Crystal & Space group & Functional & Result \\
\hline
InIr2Mg4Si & P-6m2, no. 187 & r2SCAN & mean Bader basin volume V_Bader of Mg 6.4 Å^3; mean Bader basin volume V_Bader of Ir 37.6 Å^3; mean Bader basin volume V_Bader of In 22.2 Å^3; mean Bader basin volume V_Bader of Si 21.0 Å^3 \\
AuGa4Ni3Y2 & P-4m2, no. 115 & r2SCAN & total spin magnetization with SOC 0.44 μB per formula unit \\
Ba2F6Mn & P-3m1, no. 164 & r2SCAN+U & net magnetic moment μ 0.0 Bohr magnetons per atom \\
PdSi3Y2 & P6/mmm, no. 191 & r2SCAN & unscreened Drude plasma frequency ħω_p 3.44 eV; minimum unscreened ħω_p over polarizations 3.33 eV; lowest plasmon energy 15.43 eV; opaque-surface solar absorptance α_sol 51 %; T_lum (film thickness 10 nm) 23 %; spectral width of the indefinite-permittivity range 0.00 eV \\
NSnTi2 & P63/mmc, no. 194 & r2SCAN & compression modulus 141 GPa \\
K2H2P2O6·2H2O & P21/c & r2SCAN & number of electrons in occupied 3p states per K atom 6.0; occupied K 3p band centre relative to the VBM -11.25 eV; number of electrons in occupied 1s states per H atom 0.4; occupied H 1s band centre relative to the VBM -6.83 eV; number of electrons in occupied 3p states per P atom 1.5; occupied P 3p band centre relative to the VBM -5.14 eV \\
I3KLi2 & P-4m2, no. 115 & r2SCAN+rVV10 & average electron effective mass 0.35 m₀ \\
Cs4Pm3Se8Tb & R-3m, no. 166 & r2SCAN+rVV10 & Tb–Se nearest-neighbor distance 2.91 Å; Pm–Se nearest-neighbor distance 2.95 Å; Cs–Se nearest-neighbor distance 3.57 Å \\